We ran r2SCAN+U on trigonal MgZnCoF₆ (P3̄1c, No. 163) and found that its electrons per atom (filled shells, Zn 3d) is 10, its band centre from the valence band top (filled shells, Zn 3d) is -3.97 eV, its electrons per atom (filled shells, Co 3d) is 7.1, its band centre from the valence band top (filled shells, Co 3d) is -2.01 eV, its electrons per atom (filled shells, F 2p) is 5.8 and its band centre from the valence band top (filled shells, F 2p) is -3.80 eV.

We ran r2SCAN+rVV10 on monoclinic ZrNbTe₄ (C2/m, No. 12) and found that its electrons per atom (filled shells, Zr 4d) is 3.0, its band centre from the Fermi level (filled shells, Zr 4d) is -2.79 eV, its electrons per atom (filled shells, Nb 4d) is 4.2, its band centre from the Fermi level (filled shells, Nb 4d) is -2.71 eV, its electrons per atom (filled shells, Te 5s) is 1.8 and its band centre from the Fermi level (filled shells, Te 5s) is -11.35 eV.